DFT results

a-Si4O5N2, one triplet O2 molecule; PBE0-D3(BJ) on r²SCAN+rVV10 geometries (remark: not checked against measurements; a learned potential made the glass; the search can miss sites where the gas takes an electron or reacts); energy barrier for permeation from the gas phase to the highest saddle point on the most favourable path through the glass, median across 5 simulation cells 1.46 eV; median diffusion barrier over 5 cells (highest point on the lowest-barrier path through the glass, relative to the lowest-energy site) 1.68 eV
alpha-quartz SiO2; RPBE//rev-vdW-DF2 (remark: not checked against measurements); heat of formation -2.61 eV atom⁻¹; vs observed: formation enthalpy = -910.94 kJ/mol (alpha quartz)
clean (111) surface of copper, surface Cu atom (bonded to 9 Cu, and to Se of the adsorbate; 0.1 Å above the adsorbate-free surface's top heavy atom) beside intact adsorbed H2Se, coverage 1.14 per nm²; RPBE ΔSCF on r²SCAN+rVV10 geometries (remark: its lab check passed, but had no case like this); binding energy E_b of the copper 2p3/2 level with respect to the Fermi energy after calibration to one experimental line 932.79 eV; Cu 2p3/2 chemical shift referenced to the substrate's own Cu 2p3/2 line -0.02 eV
otherwise adsorbate-free Si(001)-(2×1), reaction H* + H* → H2(g) (recombinative desorption) at facing atoms of two dimer rows (Si-H and Ge-H), 2.36 nm² cell; transition-state theory on r²SCAN+rVV10 (remark: this method missed its lab check on barriers; a bare dimer is flat rather than buckled in some state; a spin crossing wasn't calculated; a state with two lone dangling bonds may have a lower, spin-polarized form); decadic logarithm of the kinetic constant for passing over the barrier, k in s⁻¹, at 400 °C -2.6; decadic logarithm of the kinetic constant for passing over the barrier, k in s⁻¹, at 600 °C 1.1; decadic logarithm of the kinetic constant for passing over the barrier, k in s⁻¹, at 800 °C 3.4; decadic logarithm of the kinetic constant for passing over the barrier, k in s⁻¹, at 1000 °C 5.0
gas-phase reaction MoOF → MoF + O; a collision-limit estimate on ωB97M(2)//PBE0-D3(BJ) with Lindemann falloff (remark: not checked against measurements); log k upper limit (base 10, k in s⁻¹) at 300 °C and 100 Pa N2 -49.5
gaseous SiF3(OSiMe3), name: trifluoro(trimethylsiloxy)silane; PBE0-D3(BJ)//ωB97X-D3(BJ) (remark: not checked against measurements; the ion is at best metastable); anion vertical electron detachment energy (VEDE) 2.22 eV
amorphous 2:1:2 indium-gallium-zinc oxide, In atom (bonded to 5 O; to 6 O without the defect; 2.16 Å from the defect) at an O vacancy (charge 0; the missing O was bonded to 2 In and 2 Zn; nearest metals In at 2.0 Å, In at 2.2 Å, Zn at 2.6 Å, Zn at 3.1 Å and In at 3.7 Å); DFT-r2SCAN (remark: not checked against measurements; a learned potential made the glass; it may ionize in a larger cell; with the core hole its sign may differ); In 1s binding energy shift without final-state effects, relative to the In average in the defect-free film 0.10 eV; change in the atom's initial-state In 1s binding energy on introducing the defect 0.27 eV
electron-impact cracking of GeCl(NH2) gas to GeCl⁺ + NH2 + 2e⁻; CCSD(T)//ωB97X-D3(BJ) (remark: not checked against measurements); thermodynamic threshold energy at 0 K 11.16 eV
nitrogen-doped, oxygen-deficient rutile TiO2 (2 N_O and 1 O vacancy per 8-formula-unit supercell), lowest arrangement found, stress-free, space group Imm2, the ideal rutile cell's axes a ≤ b; DFT-PBEsol (remark: the same calculation in r2SCAN+rVV10 missed its lab check; undoped rutile TiO2 comes out much too soft); polar soft-mode frequency ω_SM along a 115 cm-1; soft-mode frequency along the b axis 115 cm-1; soft-mode wavenumber along c 121 cm-1; soft-mode fraction of the ionic dielectric tensor component ε_ion,aa 0.21; fractional soft-mode contribution to ε_ion along b 0.21; fraction of the c-axis ionic permittivity due to the soft mode 0.56
Fe on W's site in free-standing monolayer 2H-WS2; dielectric-dependent range-separated hybrid r²SCAN; stable defect charge q (E_F = midgap) 0.00 e; maximum stable defect charge q_max 1 e; most negative thermodynamically stable charge -2 e
O vacancy in the vicinity of the a-InGa3Zn2O8/a-HfO2 interface, 2.5 Å into the amorphous InGa3Zn2O8 from interface 1; DFT-r2SCAN (remark: one site in one model; shallow levels aren't counted; includes a wider rearrangement of the stack; a lower structure may be missing); Fermi-level-independent charge state in the band gap of amorphous InGa3Zn2O8 2 e
amorphous In2O3, O atom (bonded to 4 In; 3.67 Å from the defect) at an O vacancy (charge 0; the missing O was bonded to 3 In; nearest metals In at 1.7 Å, In at 2.0 Å, In at 2.6 Å, In at 3.8 Å and In at 3.8 Å); HSE06 on r²SCAN geometries (remark: such values missed their lab check; a learned potential made the glass; it may ionize in a larger cell); ¹⁷O quadrupole coupling constant (C_Q) -3.07 MHz
Cl_Ti in C49-TiSi2(021) (Si termination, site depth 4.2 Å), axes a < c < b, Cl relaxes off the site; RPBE on rescaled rev-vdW-DF2 geometries (remark: the same calculation in rev-vdW-DF2 missed its lab check on pure metals; the real surface would probably be partly covered by its own adatoms); substitution energy of Cl for Ti (Cl referenced to gas-phase HCl minus ½ H2, Ti to solid Ti) 6.61 eV
bare tungsten(110), reaction Ru(EtCp)2 → Ru(EtCp)* + EtCp* (Ru(EtCp)2 = bis(ethylcyclopentadienyl)ruthenium) at a full inhibitor layer of butylphosphonic acid (bound by BuPO3H2 → PC4H10O3* + ½ H2; 5.4 per nm²), less one molecule per cell,, 1.48 nm² cell, gas at 10 Pa; transition-state theory on rev-vdW-DF2//r²SCAN+rVV10 (remark: not checked against measurements; from a constrained structure, not a true saddle; the inhibitors move aside, over an unknown barrier; the reference layer relaxed to a lower form; with estimated vibrations); base-10 logarithm of the unimolecular rate constant from the adsorbed state in s⁻¹ at 250 °C -79.1
amorphous Ta2O5 with 4.7 OH per nm², reaction O-H* + O-Hf(NMe2)3* → (O)2Hf(NMe2)2* + HNMe2 (later ligand exchange; following O-H* + Hf(NMe2)4 → O-Hf(NMe2)3* + HNMe2; the grafted Hf is bonded to one O and one OH of the surface), 1.27 nm² cell; ωB97M-V//r²SCAN+rVV10 (remark: not checked against measurements; one patch of a glass that a learned potential made; the initial surface has a lower form); energy change of reaction, final state = separated products 0.70 eV; E_rxn to the isolated products, best site sampled -0.21 eV; energy of reaction to the adsorbed products (desorption not included) -1.16 eV
clean (0001) surface of cobalt, surface Co atom (bonded to H and 9 Co; level with the adsorbate-free surface's top heavy atom; one of 2 alike) beside reacted SiH4 (split into SiH3 (on Co) and H (on Co)), coverage 1.19 per nm²; RPBE ΔSCF on r²SCAN+rVV10 geometries (remark: its lab check passed, but had no case like this; other products may be lower; about the mean of a spin-split line); Co 2p3/2 chemical shift referenced to the substrate's own Co 2p3/2 line -0.14 eV